When Al2B4As3PSb2 in Cm is calculated with PET-OMat-S (machine-learned potential), the polycrystalline longitudinal sound velocity is 6.190 km/s, the vt (polycrystal) is 3.718 km/s and the θD from the mean sound velocity is 465.0 K. We ran MACE-MPA-0 (machine-learned potential) on TiMoGe in I4/mmm (remark: doubtful: the cell is unstable against strain in DFT) and found that its K0 is 172 GPa. We ran DD-r2SCANH on BeZn3S4 in P-43m and found that its calculated band gap is 4.5 eV. We ran PBEsol on SnGeSSe in Pmmn and found that its minimum optical phonon frequency ω_min at the Γ point (imaginary modes negative) is -60.17 1/cm. We ran r2SCAN+D3(BJ) on MgCdZn5S7 in R3m and found that its directionally averaged hole effective mass (harmonic mean) is 0.621 m_e. We ran r²SCAN on CaZnSn in C2/m and found that its average distance from the Sn site to its 4 nearest neighbors is 2.853 Å. When SrBe2PAs in I4mm is calculated with LDA, the volume per atom is 17 Å3/atom. We ran r²SCAN on CuAgIn4 in P4/mmm (on the lattice of AuAgIn4) and found that its calculated band gap is 0.0 eV. When Li2HgGeS2Se2 in C2 is calculated with r²SCAN, the minimum optical phonon frequency ω_min at the Γ point (imaginary modes negative) is 45.33 1/cm. We ran HSE06 on Lu2AlSi2 in Immm and found that its formation energy is -0.7 eV per atom. We ran SCAN on ordered Sn0.25Si0.75 in P2/m (cell parameters taken from GeSi3) and found that its DOS within ~0.2 eV of EF is 0.044 states/eV per atom. We ran LDA on Zn2HfO4 in Imma and found that its electron effective mass m* is 0.30 m_e. When LaZnGa in P63/mmc is calculated with PBEsol, the (ρλ)_c is 63.39 10⁻¹⁶ Ω m². We ran r²SCAN on Y3LiCu2 in P4/mmm (cell parameters taken from Y3PdCu2) and found that its calculated band gap is 0.0 eV. When ordered CdS0.75Se0.125Te0.125 in R3m (-1% uniaxial deformation along [0001]) is calculated with PET-OMAD-S (machine-learned potential) (remark: without LO-TO splitting), the highest-frequency Γ mode without LO–TO splitting is 294 1/cm. We ran PBEsol on orthorhombic WP2 (ε_biax = +1% in the (100) plane) and found that its minimum optical phonon frequency ω_min at the Γ point (imaginary modes negative) is 160.2 1/cm.